* BCl3 on an isolated monolayer of WSe2, undissociated, 0.66 molecules/nm²: r²SCAN+rVV10 shortest nonbonded distance from B of the adsorbed species to Se of the substrate surface 3.37 angstrom, largest change in B-Cl bond length on adsorption 0.002 angstrom